With r2SCAN+D3(BJ), we obtain for a sheet of Al2Se5 (C2/m) (4 layers) an ionization energy of 5.53 eV.